First-principles data

We ran r²SCAN on Sc substituting for Zr in ZrMo2O8 (C2/c) (1 in 4) and found that its substitution energy E_sub is 3.1 eV. We ran SevenNet-l3i5+D3(BJ) (machine-learned potential) on neutral zinc on the cadmium site (ZnCd) (site 2 of 3) in Cd3Hg2ZnTe6 (No. 1) (36-atom host supercell, chemical potentials taken from the elemental phases) and found that its formation energy E_f is -0.1 eV. When K2AuBr4 (No. 123) is calculated with PET-OMAD-S (machine-learned potential), the B_0 is 13 GPa. We ran GGA-PBEsol on a gallium atom occupying a zinc lattice site (GaZn) in Cu2ZnAl2 (No. 13) (substituted fraction x = 1/6) and found that its mean density of states in a window of roughly ±0.4 eV centred on E_F is 0.222 states/eV per atom.